- GeSi2O6 (space group C222), +2% uniaxial strain along [100]: GGA-PBE (remark: doubtful) shortest distance from Ge to its first shell of neighbours 1.761 Å, longest distance from Ge to its first shell of neighbours 1.761 Å